Computed values

Calculations on a sheet of TaS2 with BLYP (remark: without LO-TO splitting) yield a highest optical phonon frequency at Γ of 346 1/cm. Calculations on HfSSe (C2/m) (+2.4% shear strain between [010] and [100]) with rev-vdW-DF2 (remark: without LO-TO splitting) yield a highest optical phonon frequency at Γ of 306 1/cm.